DFT results

1. K2NiF4-type potassium tetrafluorocobaltate(II) (I4/mmm), (0 0 1) face, thickness t = 19.6 Å: GGA-PBEsol WF 2.67 eV
2. hexagonal GeSi2 (P6_3/mmc), Sb substitutional on Ge (Sb_{Ge}), substitution level 1/12: HSE (remark: doubtful: it includes the strain energy of another functional's geometry) substitutional energy 1.20 eV
3. BNi6Y2, slab cut parallel to the (111) plane, thickness: approx. 9 Å, indexing: ordered cell: SCAN+rVV10 electronic DOS in a window of about ±0.2 eV centered on the Fermi energy 0.473 states/eV per atom
4. monoclinic Al2Ti (P2/m): GGA-PBEsol electronic DOS in a window of about ±0.4 eV centered on the Fermi energy 0.481 states/eV per atom
5. TaW2Mo5 (I4/mmm), neutral W-on-Ta antisite, 32-atom cell: r²SCAN electronic DOS in a window of about ±0.4 eV centered on the Fermi energy 0.468 states/eV per atom
6. orthorhombic HfIn6Ti5 (Immm): GGA-PBEsol electronic DOS in a window of about ±0.4 eV centered on the Fermi energy 0.837 states/eV per atom
7. BaCoO3 (Cmcm), (100) surface, 11.4 Å film: HSE calculated energy gap 1.90 eV
8. La2Ir4SbAs3 (P-4m2), neutral Ir vacancy (site 2 of 3), 30-atom cell, from the pure elements: HSE (remark: doubtful: it includes the strain energy of another functional's geometry) formation energy 0.84 eV
9. rhombohedral Ge5SSe3Te (R3m), (11-20) face, thickness t = 5.9 Å: GGA-PBEsol IP 4.81 eV
10. tetragonal Pd2Ta3 (I4/mmm), Au substitutional on Pd (Au_{Pd}), with 25% gold: LDA+SOC electronic DOS in a window of about ±0.4 eV centered on the Fermi energy 0.734 states/eV per atom
11. orthorhombic Ni4Pt3 (Immm), (0 1 0) face, thickness t = 7.1 Å: GGA-PBEsol surface energy 2.45 J m⁻²
12. orthorhombic CoGa4IrSc2 (Amm2): r²SCAN electronic DOS in a window of about ±0.2 eV centered on the Fermi energy 0.642 states/eV per atom
13. tetragonal HgMg2Te4Zn (P-4m2), Ga substitutional on Zn (Ga_{Zn}), substitution level 1/4: GGA-PBEsol (remark: doubtful) substitutional energy 0.66 eV
14. Nb5Mo (Cmmm), (010) surface, 6.8 Å film: r²SCAN (remark: doubtful: it includes the strain energy of another functional's geometry) surface energy 2.29 J m⁻²
15. Sc4SeS3 (Pm-3m), neutral Sc vacancy (next to 4 S and 2 Se), 32-atom cell: HSE electronic DOS in a window of about ±0.4 eV centered on the Fermi energy 0.413 states/eV per atom
16. WPt2Ni (I4/mmm): HSE calculated energy gap 0.00 eV